When TiCu2Ga (P4/mmm) is calculated with SevenNet-l3i5 (machine-learned potential), the ΔHf is -0.17 eV per atom.
When LaYSe3 (Fdd2, orthorhombic) is calculated with GGA-PBEsol, the calculated energy band gap is 1.52 eV.
When Ag4Zn2InGa (Cmmm, orthorhombic) (uniaxial [001] strain of +1.5%, laterally clamped) is calculated with HSE, the calculated energy band gap is 0.00 eV.
We ran r²SCAN on LaAu2Sn2 (P21/m, monoclinic) and found that its cell volume per atom is 24.5 Å³ per atom.
When CdSnSiO5 (C2/c, monoclinic) (ε_[001] = -0.8%, uniaxial) is calculated with GGA-PBEsol, the relative permittivity εr (electronic contribution, averaged over directions) is 3.843 and the long-wavelength refractive index n∞ averaged over polarisation directions is 1.960.
When GeSi7 (P-4m2) (+4.5% biaxial strain in the (001) plane) is calculated with PET-OMat-S (machine-learned potential), the strain energy per atom is 37.67 meV/atom and the average in-plane stress (σxx + σyy)/2 (tensile > 0) is 5.956 GPa.
We ran optPBE-vdW on TaNiGa (I4mm, tetragonal) and found that its ΔHf is -0.26 eV per atom.
We ran SevenNet-l3i5 (machine-learned potential) on CoAl2 (P4/mmm, tetragonal) and found that its cell volume per atom is 14.9 Å³ per atom.
When CoGe2 (Pnnm, orthorhombic) is calculated with LDA, the mean density of states in a window of roughly ±0.2 eV centred on EF is 0.553 states/eV per atom.
When LaClBrI (R3m, rhombohedral) is calculated with HSE06+D3 (remark: without LO-TO splitting), the ω_max(Γ) is 274 1/cm.
We ran r2SCAN+D3(BJ)-ATM on Ta3W (Immm, orthorhombic) and found that its mean density of states in a window of roughly ±0.2 eV centred on EF is 0.876 states/eV per atom and its average band velocity magnitude at EF is 5.229 10⁵ m/s.
We ran HSE03 on V5Mo2 (I4/mmm, tetragonal) (at 2.5 GPa) and found that its calculated energy band gap is 0.00 eV.
When YHfAs (P4/nmm, tetragonal) is calculated with PET-MAD-S 1.6 (machine-learned potential), the lowest ω_opt(Γ) (< 0 if imaginary) is 103.1 1/cm.
When MgV2Br6 (C2/m) is calculated with HSE06+D3(BJ) (remark: not the ground state), the largest single-site spin moment (m_max) is 2.713 Bohr magnetons.
When GeH (P-3m1) (on the lattice of SiH) is calculated with rev-vdW-DF2, the calculated energy band gap is 1.37 eV.
We ran optB86b-vdW on CaFeRuGe2 (I-4m2) and found that its mean density of states in a window of roughly ±0.2 eV centred on EF is 0.742 states/eV per atom, its spin polarisation in the vicinity of the Fermi level is -51.44 % and its largest single-site spin moment (m_max) is 1.821 Bohr magnetons.
When TiSiC2 (R3m, rhombohedral) (-1% (0001) biaxial strain) is calculated with GGA-PBEsol, the lowest ω_opt(Γ) (< 0 if imaginary) is 47.74 1/cm.
We ran r2SCAN+rVV10 on Sr4GeSeI2 (P2/m) and found that its conduction-band effective mass is 0.34 m₀.
We ran r2SCAN+D4 on CdHg2S3 (Cmc21, orthorhombic) and found that its conduction-band effective mass is 0.06 m₀.
We ran AM05 on Ga2AlBP4 (R3m) (remark: doubtful: it includes the strain energy of another functional's geometry) and found that its ΔHf is -0.26 eV per atom.
When Ca5Se4Te (I4/m) is calculated with HSE, the calculated energy band gap is 2.82 eV.
We ran r²SCAN on LuInTe2 (R3m, rhombohedral) and found that its lowest ω_opt(Γ) (< 0 if imaginary) is 43.54 1/cm.
We ran EAM (force field) on TaCu2Al (Fm-3m, cubic) and found that its lowest ω_opt(Γ) (< 0 if imaginary) is 165.9 1/cm.
When Ta3Pb (Cmcm, orthorhombic) is calculated with r²SCAN, the ΔHf is 0.21 eV per atom.
We ran GGA-PBEsol on Cu3BiSe4 (C2/m) and found that its lowest ω_opt(Γ) (< 0 if imaginary) is 20.91 1/cm.
When ordered Ge0.2Si0.8C (R3m, rhombohedral) (lattice fixed to that of SnSi4C5) is calculated with HSE, the calculated energy band gap is 2.11 eV.
We ran r²SCAN on K2ZnO2 (I4/mmm, tetragonal) and found that its cell volume per atom is 20.1 Å³ per atom.
We ran HSE on CaMg3Se4 (Cm, monoclinic) and found that its calculated energy band gap is 3.48 eV.
When Sc4S3O5 (Cm, monoclinic) is calculated with HSE (remark: doubtful: it includes the strain energy of another functional's geometry), the ΔHf is -2.54 eV per atom.
We ran MACE-MPA-0 (machine-learned potential) on LiLuPdSn (F-43m) (remark: without LO-TO splitting) and found that its ω_max(Γ) is 381 1/cm.
We ran HSE on Pt3Tl (Pm-3m, cubic) and found that its calculated energy band gap is 0.00 eV.
When B2Al2PAs3 (Cm, monoclinic) is calculated with LDA, the harmonic average of the effective mass of holes over crystal directions is 0.303 m₀.